First-principles data

With PBEsol ΔSCF on r²SCAN geometries, we obtain for a Hf atom (bonded to 6 O at 1.96 to 2.20 Å and 1 N at 2.57 Å; 2.1 Å from the defect's centre; 2.5 Å into the amorphous HfO2 from the electrode's outer plane) at an O vacancy (2.1 Å into the amorphous HfO2 from the electrode's outer plane) in a stack of amorphous HfO2 film with TiN(001) top and bottom electrodes and 5.2 × 10¹⁴ cm⁻² of extra oxygen (remark: atoms' shifts narrowly missed their lab check; one small model of the interface; the stack has a lower, rebuilt form; includes a wider rearrangement of the stack; atoms move off their sites; the frozen core made Hf's shifts 21% too large in test molecules) a core-level Hf 4f binding-energy shift (relative to the same atom without the defect) of -0.23 eV, an initial-state part of the Hf 4f shift (relative to the same atom without the defect) of -0.23 eV and a final-state (screening) part of the Hf 4f shift (relative to the same atom without the defect) of 0.00 eV.
Calculations on a H interstitial defect (H_i) in hafnon (HfSiO4) (charge +1, atom: Hf with 8 O at 2.04 to 2.29 Å and 1 H at 2.53 Å, 2.5 Å from the defect) with PBEsol ΔSCF on r²SCAN geometries (remark: such values missed their lab check, which had only other elements; the frozen core may make Hf's shifts 10 to 20% too large) yield a core-level Hf 4f binding-energy shift (relative to the perfect crystal) of 0.45 eV.